First-principles data

## tetragonal zirconium germanate (112) surface (No. 88)
G₀W₀@r2SCAN, with the vacuum from r2SCAN results
ionisation energy by G0W0: 9.62 eV
electron affinity by G0W0: 3.29 eV

## orthorhombic NdTa<sub>2</sub>O<sub>6</sub>F (110) surface (No. 74)
band alignment in G0W0 (on r2SCAN's bands) results
remark: about 0.5 eV more on a face of like energy; 4f levels left out
ionisation energy by G0W0: 8.59 eV
electron affinity by G0W0: 3.40 eV
margin for making oxygen at pH 7 by G0W0: 3.34 eV

## monoclinic Cd<sub>2</sub>Si<sub>2</sub>AsP<sub>3</sub> (11-1) surface (No. 5)
band alignment in G0W0 (on r2SCAN's bands) results
ionisation energy by G0W0: 6.07 eV
electron affinity by G0W0 at the most stable face: 4.08 eV

## orthorhombic BaSbO<sub>2</sub>Cl (130) surface (No. 63)
band alignment in G0W0 (on r2SCAN's bands) results
remark: about 0.8 eV more on a face of like energy
ionisation energy by G0W0: 6.35 eV
electron affinity by G0W0 at the most stable face: 1.45 eV

## tetragonal TiSn<sub>2</sub>O<sub>6</sub> (titanium tin oxide) (No. 136), (110) surface
G₀W₀@r2SCAN, with the vacuum from r2SCAN results
ionisation energy by G0W0: 8.91 eV
electron affinity by G0W0: 4.97 eV

## monoclinic La<sub>2</sub>Ti<sub>3</sub>O<sub>9</sub> (lanthanum titanium oxide) (No. 12), (31-1) surface
band alignment in G0W0 (on r2SCAN's bands) results
remark: from the mean of two faces 1.8 eV apart; a learned potential puts a cut that couldn't be used 0.09 J/m² lower; the crystal distorts in a learned potential
ionisation energy by G0W0: 6.50 eV
electron affinity by G0W0: 2.71 eV
barrier for holes from rutile TiO2 by G0W0: -1.68 eV
limiting barrier from rutile TiO2 by G0W0: -1.68 eV
barrier for electrons from rutile TiO2 by G0W0 at the most stable face: 2.08 eV

## trigonal GaAlN<sub>2</sub> (gallium aluminum nitride) (No. 156), (10-10) surface
band alignment in G0W0 (on r2SCAN's bands) results
ionisation energy by G0W0: 7.19 eV
electron affinity by G0W0: 2.45 eV
margin for making hydrogen at pH 7 by G0W0: 1.57 eV
margin for making oxygen at pH 7 by G0W0: 1.94 eV
limiting margin for splitting neutral water by G0W0 at the most stable face: 1.57 eV

## monoclinic Ag<sub>2</sub>CdSiS<sub>4</sub> (010) surface (No. 7), atoms: as cut
band alignment in G0W0 (on r2SCAN's bands) results
ionisation energy by G0W0: 6.21 eV
electron affinity by G0W0: 3.48 eV

## monoclinic aluminum tantalate (001) surface (No. 12)
band alignment in G0W0 (on r2SCAN's bands) results
ionisation energy by G0W0: 8.95 eV
electron affinity by G0W0 at the most stable face: 2.19 eV

## tetragonal Ca<sub>3</sub>Ti<sub>2</sub>O<sub>7</sub> (calcium titanium oxide) (No. 139), (001) surface
band alignment in G0W0 (on r2SCAN's bands) results
remark: about 0.6 eV more on a face of like energy; the crystal distorts in a learned potential
ionisation energy by G0W0: 5.78 eV
electron affinity by G0W0: 1.87 eV

## orthorhombic InGa<sub>2</sub>N<sub>3</sub> (indium gallium nitride) (No. 36), (310) surface
band alignment in G0W0 (on r2SCAN's bands) results
remark: about 0.4 eV more on a face of like energy
ionisation energy by G0W0: 6.65 eV
electron affinity by G0W0: 4.33 eV
margin for making oxygen at pH 7 by G0W0: 1.39 eV